Calculated properties

r2SCAN shifted to the HSE06 gap gives Dy2CF2 [P-3m1] a long-wavelength refractive index of 2.50, an optical dielectric constant of 6.23, a refractive index at 589 nm of 3.21, a Δn(λ → ∞) of 0.257, a birefringence at 589 nm of 0.952 and an E_onset (direct absorption, α = 1/μm) of 2.05 eV.
r2SCAN+rVV10 shifted to the HSE06 gap gives CrCsP2Se2S5 [C2] a refractive index (589 nm, 3° from c) of 2.35, a refractive index n_b at 589 nm of 2.47 and an index of refraction at 589 nm approximately perpendicular to the bc-plane of 2.60.
r²SCAN gives La2Sb2O7 [P1] an elastic stiffness C45 of -4.6 GPa, an elastic stiffness C46 of -5.4 GPa and an elastic stiffness C56 of 6.5 GPa.
r²SCAN gives Sc8AsSe4S3 [R-3m] a shear elastic modulus of 53.5 GPa, an elastic modulus (E) of 135 GPa, a Poisson ratio of 0.26, a theoretical density of 4.53 g/cc, a K of 92.9 GPa and an A_U of 1.0.
r²SCAN predicts that MgHfPt2 [P4/mmm] has a CIELAB lightness L* of 78, a CIELAB a* of 1, a CIELAB b* (+ yellow, − blue) of 14 and a C*_ab of 14.
r2SCAN shifted to the HSE06 gap predicts that AmSiBO5 [P31] has a long-wavelength refractive index of 1.78, an optical dielectric constant of 3.17, a refractive index at 589 nm of 1.81, a Δn(λ → ∞) of 0.015, a birefringence at 589 nm of 0.020 and an Abbe value of 37.
r²SCAN gives intermetallic Sc2Au2Sn [P4/mbm] an average Sc Bader charge of 1.65 e, an average Au Bader charge of -1.52 e and an average Sn Bader charge of -0.26 e.
r²SCAN predicts that Y2AgC [R-3m] has an Y atomic magnetic moment μ(Y) of 0.09 Bohr magnetons, an Ag atomic magnetic moment μ(Ag) of 0.07 Bohr magnetons and a C atomic magnetic moment μ(C) of -0.05 Bohr magnetons.
r²SCAN gives InNaOSe [Pmc21] an energy separation between the two highest valence bands of 0.00 eV.
r²SCAN gives Mn2TiGe [Fm-3m] a density of states at the Fermi energy of 0.56 per eV per atom.
r2SCAN+U+rVV10 gives NiRh2F12 (nickel rhodium fluoride) [P-1] a shear elastic modulus of 19.7 GPa, an elastic modulus (E) of 48.8 GPa, a Poisson ratio of 0.24, a theoretical density of 4.51 g/cc, a K of 30.0 GPa and an A_U of 0.39.
r²SCAN predicts that intermetallic WRh4Pt4 [P1] has an average W Bader charge of 1.34 e, an average Rh Bader charge of 0.03 e and an average Pt Bader charge of -0.36 e.